Calculated properties

wurtzite-phase Al₀.₆₇Sc₀.₃₃N(0001) layer between two tungsten (110) contacts held at the same potential, 8 cation planes thick, ordered alloy with zigzag chains of the rarer cation, bcc W strained to fit the film, abrupt single-domain model, with 1 N added for each outermost cation at its top interface, polarized away from the top interface, at the interface that the polarization points toward; r2SCAN+rVV10 (remark: not checked against measurements; an electrode reconstructed); distance from the film's outermost cations to the electrode's first plane 2.61 Å; buckling of the electrode's first plane 0.43 Å; Bader charge of the nearer half of the electrode -3.48 e/nm²; mean Bader charge of the film's outermost N -2.21 e; greatest height of the film's N beyond its outermost cations -0.22 Å
shorted thin-film capacitor of wurtzite-structured AlN(0001) with Ti-terminated TiN(111) as top and bottom electrodes, 8 cation planes thick, rock-salt TiN strained to fit the film, abrupt single-domain model, with 2/3 N added for each outermost cation at its top interface, polarized toward the top interface, at the interface that the polarization points toward; r2SCAN+rVV10 (remark: not checked against measurements); distance from the film's outermost cations to the electrode's first plane 2.88 Å; buckling of the electrode's first plane 0.00 Å; Bader charge of the nearer half of the electrode 10.56 e/nm²; mean Bader charge of the film's outermost N -2.15 e; greatest height of the film's N beyond its outermost cations 1.84 Å